Computed values

1. reduced-density amorphous InGaZnO4 (ρ = 5.24 g cm⁻³), O atom (bonded to 2 In and 2 Zn at 1.99 to 2.25 Å), melt-quench model no. 5, without defects: LAK on r2SCAN geometries (remark: such values missed their lab check; a learned potential made the glass) ¹⁷O quadrupolar coupling constant C_Q -1.83 MHz